First-principles data

With PET-OMAD-S (machine-learned potential), we obtain for ordered In₀.₂Ga₀.₈P₀.₆As₀.₄ [R3m] a softest optical mode frequency at q = 0 (negative if unstable) of 40.42 cm^-1.